cubic GaAs (gallium monoarsenide) in F-43m, No. 216, Ga_As at the As core of the 90° Shockley partial dislocation, Burgers vector 1/6⟨112⟩, line along ⟨110⟩, glide plane (111), core structure: glide set, with the double-period reconstruction, one defect per 16.0 Å of line by HSE06 on r2SCAN geometries (remark: the same calculation in r2SCAN missed its lab check in Si; includes the potential of a charged line, which depends on the cell) → defect–dislocation interaction energy at E_F = E_g/2 above the VBM, attraction counted as positive, charge -2 at the core and -1 in bulk 1.92 eV, defect–dislocation interaction energy at defect charge q = -1, with attraction counted as positive 1.76 eV, defect–dislocation interaction energy at defect charge q = -2, with attraction counted as positive 1.97 eV
Si in Fd-3m, interstitial Ta at the Lomer edge dislocation, Burgers vector 1/2⟨110⟩, line along ⟨110⟩, glide plane (001), core structure: 5/7 ring, one defect per 15.4 Å of line by HSE06 on r2SCAN geometries (remark: the same calculation in r2SCAN missed its lab check; the crystal between the cell's cores is strongly sheared) → defect–dislocation interaction energy at E_F = E_g/2 above the VBM, attraction counted as positive, charge -1 at the core and 0 in bulk 1.47 eV, defect–dislocation interaction energy at defect charge q = +1, with attraction counted as positive 1.09 eV, defect–dislocation interaction energy at defect charge q = 0, with attraction counted as positive 1.32 eV, defect–dislocation interaction energy at defect charge q = -1, with attraction counted as positive 1.88 eV